Computed values

MgHf3S6 (space group I41/amd) / r²SCAN+rVV10 / atomic volume: 21.4 Å³/atom